## GdRuC2 (Cmcm)
r²SCAN results
colour CIELAB (L*): 75
colour CIELAB (a*): -3
colour CIELAB (b*): 2
colour CIELAB (C*): 3

## MgAuZn (Cmcm, #63)
r²SCAN results
colour CIELAB (L*): 88
colour CIELAB (a*): -4
colour CIELAB (b*): 5
colour CIELAB (C*): 7

## Ba3Pd2O7 (I4/mmm, #139)
r²SCAN results
colour CIELAB (L*): 57
colour CIELAB (a*): 0.00
colour CIELAB (b*): 21
colour CIELAB (C*): 21

## Sr5CaMg6 (Immm, #71)
r²SCAN results
colour CIELAB (L*): 82
colour CIELAB (a*): -5
colour CIELAB (b*): 1
colour CIELAB (C*): 6

## Mg2Ni7Al12 (P-6, #174)
r²SCAN results
colour CIELAB (L*): 78
colour CIELAB (a*): 3
colour CIELAB (b*): 1
colour CIELAB (C*): 3

## Pd3Cu2Zn4 (C2/m, #12)
r²SCAN results
colour CIELAB (L*): 84
colour CIELAB (a*): 3
colour CIELAB (b*): 13
colour CIELAB (C*): 13

## HfRuPtGa (I-4m2, #119)
r²SCAN results
colour CIELAB (L*): 75
colour CIELAB (a*): 1
colour CIELAB (b*): -1
colour CIELAB (C*): 1

## Y6Mg5Al (Cmmm, #65)
r²SCAN results
colour CIELAB (L*): 78
colour CIELAB (a*): 1
colour CIELAB (b*): 0.00
colour CIELAB (C*): 1